Computed values

Within LAK, tetragonal scandium hafnium nitride (Sc₂HfN₃) [I4/mmm, No. 139] is found to have a magnetic moment of 0.00 μB per atom.

Within r2SCAN+rVV10, Cs2Bi6O3S6Cl2 [C2/m] is found to have a magnetic moment of 0.00 μB per atom.

orthorhombic magnesium cadmium sulfide (Mg₂CdS₃) [Cmc2₁, No. 36] was studied in DFT-r2SCAN, where its magnetic moment equals 0.00 μB per atom.

Ti5N6 [C2/m] was studied in DFT-r2SCAN, where its magnetic moment equals 0.00 μB per atom.

Within r2SCAN+rVV10, monoclinic potassium aluminum selenide (K₄AlSe₃) [C2/m, No. 12] is found to have a magnetic moment of 0.00 μB per atom.

monoclinic HfB₂O₅ [C2/c, No. 15] was studied in DFT-r2SCAN, where its magnetic moment equals 0.00 μB per atom.

orthorhombic beryllium scandium sulfide (BeSc₂S₄) [Pnma, No. 62] was studied in DFT-r2SCAN, where its magnetic moment equals 0.00 μB per atom.

monoclinic copper telluride (Cu₂Te₃) [C2/m, No. 12] was studied in rev-vdW-DF2, where its magnetic moment equals 0.00 μB per atom.

Within r2SCAN+rVV10, ScZrTe4 [P2/m] is found to have a magnetic moment of 0.00 μB per atom.

Within DFT-r2SCAN, tetragonal yttrium iridium germanide (Y₅Ir₄Ge₁₀) [P4/mbm, No. 127] is found to have a magnetic moment of 0.00 μB per atom.

rhombohedral Cu₂GeI₄ [R-3m, No. 166] was studied in r2SCAN+rVV10, where its magnetic moment equals 0.00 μB per atom.

Within HSEsol, orthorhombic indium hafnium fluoride (InHfF₅) [Cmcm, No. 63] is found to have a magnetic moment of 0.00 μB per atom.